Computed values

At the r²SCAN level, a free-standing [110] nanowire (d = 0.61 nm) of AsNb (No. 109) (8 atoms per repeat, as Nb4As4, 300 K, current along the wire) (remark: not checked against measurements; partly reconstructed from the ideal cut) shows a ballistic conductance (Fermi level shifted by -0.2 eV) of 2.98 G₀, a ballistic conductance (Fermi level shifted by -0.1 eV) of 3.00 G₀, a ballistic conductance (Fermi level shifted by +0.1 eV) of 3.00 G₀ and a ballistic conductance (Fermi level shifted by +0.2 eV) of 3.00 G₀. At the PBEsol on rescaled r2SCAN geometries level, a free-standing 1.54 nm diameter [2-1-10] nanowire of WC (P-6m2) (52 atoms per repeat, as W26C26, 300 K, current along the wire) (remark: not checked against measurements; functionals differ widely on its moments; its moments gain little, and may vanish with more k-points; the k-mesh may miscount a channel) shows a ballistic conductance (Fermi level shifted by -0.2 eV) of 13.1 G₀, a ballistic conductance (Fermi level shifted by -0.1 eV) of 12.9 G₀, a ballistic conductance (Fermi level shifted by +0.1 eV) of 12.6 G₀ and a ballistic conductance (Fermi level shifted by +0.2 eV) of 15.0 G₀.